{"compound": "rhombohedral In2CdSiO6", "space_group": "R3", "method": "HSE06+BSE", "refractive index at λ = 589 nm from the Bethe–Salpeter equation": 2.123}
{"compound": "cubic MgTe", "space_group": "F-43m", "method": "HSE06+BSE", "refractive index at λ = 589 nm from the Bethe–Salpeter equation": 2.773}
{"compound": "tetragonal Al2TeSe4", "space_group": "I4/m", "system": "-2% [110] uniaxial strain", "method": "G0W0+BSE", "refractive index at λ = 589 nm from the Bethe–Salpeter equation": 3.119}
{"compound": "trigonal SnCdTeO6", "space_group": "P312", "method": "HSE06+BSE", "refractive index at λ = 589 nm from the Bethe–Salpeter equation": 2.053}